{"formula": "Re_5 on single-layer MoS₂", "case": "lowest form found, unreacted with the surface", "xc": "rev-vdW-DF2", "remark": "the same calculation in r2SCAN+rVV10 missed its lab check", "E/atom above the bulk metal [eV]": 3.20, "energy released per atom on forming the adsorbed cluster from free gas-phase atoms (positive if exothermic) [eV]": 4.89}
{"formula": "supported W_3 cluster on bare InP(110)", "case": "lowest form found, including any reaction with the surface", "xc": "r2SCAN+rVV10", "remark": "this method missed its lab check; may include a change of the surface itself; an atom lies within the surface; the lowest form lies wholly beneath the top layer; it reacts with the surface, and a lower structure may well be missing", "E/atom above the bulk metal [eV]": 1.99}